Simulation summary

crystal  space group  case  method  remark  result
N transport along the Σ9 (221) symmetric [1-10]-tilt grain boundary in face-centered cubic Cu  -  -  r²SCAN  this method missed its lab check  activation energy including any defect formation (along [1-10]) 0.27 eV; activation energy including any defect formation (along [11-4]) 1.03 eV; activation energy in the easiest direction minus the bulk's -0.81 eV; activation energy in the easiest direction minus the bulk's, plus the segregation energy -1.39 eV
gaseous HONO  -  name: nitrous acid  binary-encounter-Bethe (BEB) theory on G0W0 levels//ωB97X-D3(BJ)  this method missed its lab check  peak total electron-impact ionization cross section 4.91 Å²
WO(C2H5)F3* fragmentation step giving WOF3* + C2H5* on an W(110) slab  -  -  r2SCAN+rVV10//rev-vdW-DF2  the same calculation in rev-vdW-DF2 missed its lab check  activation barrier from the adsorbed reactant 0.68 eV
RP Ca4Ti3O10  -  (001) film at 0% biaxial strain, space group P21/c, the ideal Ruddlesden-Popper cell's axes a ≤ b, single domain at 0 K and fixed strain  GGA-PBEsol  the same calculation in r2SCAN+rVV10 missed its lab check; the Ruddlesden-Popper cell can't hold tilts that may lower it  permittivity between fields of ±1 MV/cm (normal to the film) 35.2; polarization induced by 1 MV/cm (normal to the film) 3.03 μC/cm²; energy density stored at 1 MV/cm (normal to the film) 1.51 J/cm³
amorphous indium-gallium oxide (1:2 In:Ga)  -  O atom (bonded to 3 In and 1 Ga; 2.93 Å from the defect) at an O vacancy (charge +2; the missing O was bonded to 2 In and 1 Ga; nearest metals Ga at 2.0 Å, In at 2.1 Å, In at 2.5 Å, In at 3.0 Å and In at 3.2 Å)  r²SCAN  such values missed their lab check; a learned potential made the glass  quadrupole coupling C_Q of ¹⁷O 2.98 MHz; field-gradient asymmetry η 0.09
amorphous In-Ga-Zn-O (In:Ga:Zn = 1:3:6)  -  O atom (bonded to 2 Ga and 1 Zn; 3.68 Å from the defect) at interstitial H (charge +1; as a hydroxyl; nearest metals Zn at 2.4 Å, Zn at 2.4 Å, Zn at 2.5 Å, In at 2.8 Å and Ga at 2.8 Å)  r²SCAN  not checked against measurements; a learned potential made the glass; includes a lasting rearrangement of the glass; without the cell's charged background, about 0.2 eV higher per unit of positive charge; with the core hole its sign may differ  initial-state O 1s binding-energy shift (relative to its element's mean in the defect-free film) -0.50 eV; initial-state O 1s binding-energy shift (relative to the same atom without the defect) 0.03 eV
Nb_2 cluster adsorbed on Ta(110)  -  lowest form found, unreacted with the surface  GGA-PBEsol  the same calculation in r2SCAN+rVV10 missed its lab check  binding energy per atom against isolated adatoms (positive if bound) 0.40 eV; energy to detach one atom as an isolated adatom 0.79 eV; energy per atom relative to the bulk metal 0.80 eV
bare (110) surface of rutile TiO2  -  top Ti atom (originally bonded to 5 O) carrying 3 SCH3 (the surface has 3 H on its O atoms), 1.15 nm² cell  r2SCAN+rVV10  a state may be metastable; sensitive to the slab's thickness  Bader charge of the Ti atom 2.07 e; total Bader charge of the ligands -1.35 e; outward displacement of the Ti atom 2.36 Å; length of the Ti atom's shortest bond to the surface 1.90 Å; number of the Ti atom's remaining bonds to the surface 3
amorphous In-Ga oxide (In:Ga = 1:1)  -  O atom (neighbours Ga at 1.96 Å (which has 5 O), In at 2.15 Å (5 O), In at 2.21 Å (4 O), In at 2.31 Å (6 O); 2.65 Å from the defect) at an O vacancy holding one H (charge +1; as H on metal; the missing O was bonded to 2 In and 1 Ga; nearest metals Ga at 1.7 Å, In at 2.2 Å, In at 2.3 Å, In at 3.6 Å and In at 3.7 Å)  HSE06 on r2SCAN geometries  such values missed their lab check; a learned potential made the glass  quadrupole coupling C_Q of ¹⁷O -2.68 MHz; field-gradient asymmetry η 0.83
bare GaAs(110)  -  surface Ga atom (bonded to 3 As, and to N of the adsorbate; 0.1 Å above the adsorbate-free surface's top heavy atom) beside the adsorbed product of the step SiH3(NiPr2) → SiH3* + NiPr2*, coverage 0.74 per nm²  r2SCAN ΔSCF on r2SCAN+rVV10 geometries  its lab check passed, but had no case like this; its calibration, in a metal, may not carry over; the product may have lower forms  core-level Ga 2p3/2 binding energy (from the vacuum level of the adsorbate-free surface, calibrated to one measured line) 1121.61 eV
non-crystalline InGaZnO4 carrying 6.9 OH per nm² of surface  -  Ga atom (bonded to 3 N, and to O of the surface) of intact adsorbed Ga(NMe2)3, coverage 0.86 per nm²  r2SCAN ΔSCF on r2SCAN+rVV10 geometries  its lab check passed, but had no case like this; one small patch, and a learned potential made the glass; the surface is metastable, as it has a lower form; its calibration, in a metal, may not carry over; a bond of the surface opens  core-level Ga 2p3/2 binding energy (from the vacuum level of the adsorbate-free surface, calibrated to one measured line) 1121.98 eV
m-ZrO2 (space group P21/c) with substitutional Al at 3.12% of cation sites and Cl at 1.56% of anion sites  -  stress-free, one quasi-random Zr31AlO63Cl cell  HSE06  not checked against measurements  mean optical permittivity 4.48
amorphous HfO2 with 6.7 OH per nm²  -  C atom (bonded to 3 H and N; one of 8 alike) of intact adsorbed Mo(NMe2)4, coverage 0.84 per nm²  r2SCAN ΔSCF on r2SCAN+rVV10 geometries  not checked against measurements; one small patch, and a learned potential made the glass; a lower magnetic state wasn't used; at best metastable, as a reacted form is lower  core-level C 1s binding-energy shift (relative to C bonded to 3 H and N in gaseous Mo(NMe2)4) -0.62 eV; initial-state part of the C 1s shift (relative to C bonded to 3 H and N in gaseous Mo(NMe2)4) 0.19 eV; final-state (screening) part of the C 1s shift (relative to C bonded to 3 H and N in gaseous Mo(NMe2)4) -0.81 eV
conversion of surface-bound BH3 to surface-bound BH2 and one H adatom on Rh(111) with acac preadsorbed at an areal density of 1.9 nm⁻²  -  1.57 nm² cell, acac: acetylacetonate  r2SCAN+rVV10//rev-vdW-DF2  not checked against measurements; the slab's lower magnetic state isn't used  reaction energy (each species adsorbed separately) -0.12 eV
N on O's site in amorphous In-Ga-Zn oxide (In:Ga:Zn = 1:1:4)  -  mean over sites  DD-PBE0  a learned potential made the glass; not checked against measurements, and a related check on crystals missed; a single hole may be bound too weakly  effective correlation energy U 0.23 eV
MnCl2(10-14)  -  reaction Mn* + 2 Cl* + HCOOH(g) → Mn vacancy + MnCl(HCOO)(g) + HCl(g) at a top Mn atom (originally bonded to 5 Cl), 1.58 nm² cell  HSE06-D3(BJ)//r2SCAN+rVV10  r2SCAN+rVV10 missed its lab check on which materials etch  overall reaction energy per atom removed 3.25 eV
gaseous B(CH2Ph)Cl2  -  name: (benzyl)dichloroborane  G0W0@ωB97X-D3(BJ)//ωB97X-D3(BJ)  -  binding energy of occupied level 13 (counted from the highest, with levels of like energy grouped) 16.9 eV; binding energy of occupied level 14 (counted from the highest, with levels of like energy grouped) 17.3 eV; binding energy of occupied level 15 (counted from the highest, with levels of like energy grouped) 19.3 eV; binding energy of occupied level 16 (counted from the highest, with levels of like energy grouped) 19.8 eV
reaction Cu(cod)* → Cu* + cod* on Al/Cu-terminated η2-CuAl(001) (axes b < c < a)  -  cod: 1,5-cyclooctadiene  rev-vdW-DF2  this method puts whole depositions too far uphill  reaction energy (each species adsorbed separately) 0.15 eV
m-ZrO2  -  C–Cl complex (C(O)–Cl(O)), charge -2, spin 1/2, on the O site with 4 Zr at a mean 2.21 Å and the O site with 3 Zr at a mean 2.09 Å, about C1 symmetry, nucleus: Zr with 7 O at 2.06 to 2.28 Å, 3.11 Å from the atom with the most spin  PBEsol on HSE06 geometries  -  net spin on the atom (in its Voronoi cell) 0.165 electrons
(111)-oriented polar orthorhombic HfO2 (space group Pca2_1) between short-circuited (0001)-oriented ruthenium electrodes  -  6 cation planes thick, hcp Ru strained to fit the film, abrupt single-domain model, polarization counted from cubic fluorite, with 1/2 O removed and 1/2 F added for each outermost cation at its top interface, polarized toward the top interface, planes counted from the interface that the polarization points away from  r2SCAN+rVV10  not checked against measurements  out-of-plane polar cation-anion offset in cation plane 1 0.15 Å; out-of-plane polar cation-anion offset in cation plane 2 0.18 Å; out-of-plane polar cation-anion offset in cation plane 3 0.17 Å; out-of-plane polar cation-anion offset in cation plane 4 0.17 Å; out-of-plane polar cation-anion offset in cation plane 5 0.17 Å
clean (111) surface of Cu2O following HCl adsorption to a coverage of 7.3 molecules/nm²  -  reaction HCl(g) → HCl(surface, split or whole), 1.24 nm² cell  HSE06//r2SCAN+rVV10  not checked against measurements; a rebuilt layer, which a real surface needn't reach  mean reaction energy (from zero up to this coverage) -1.44 eV; mean reaction energy (from 4.8 per nm² up to this coverage) -1.09 eV
gaseous Mg(NH2NH)Cp  -  -  ωB97X-D3(BJ)  -  dipole moment 2.18 D
Ge (Fd-3m) with Mn on 1.56% of the Ge sites (6.8×10²⁰ cm⁻³)  -  periodic array of neutral dopants, at the undoped r2SCAN lattice, no spin-orbit coupling, conduction band edge taken at L  LAK on r2SCAN geometries  not checked against measurements; its carriers are neither clearly free nor bound; the valence band edge is ill-defined  shift on doping of the lowest level into which the valence band edge splits (majority spin) -0.471 eV; spectral weight of the lowest level into which the valence band edge splits (majority spin) 37 %; shift on doping of the second-lowest level into which the valence band edge splits (majority spin) 0.503 eV; spectral weight of the second-lowest level into which the valence band edge splits (majority spin) 60 %
Mo3Al  Pm-3n  V migration by the vacancy mechanism, on Mo's site, paired with a vacancy of Mo  r²SCAN  this method missed its lab check; an upper bound  activation energy of diffusion at a fixed vacancy concentration 3.31 eV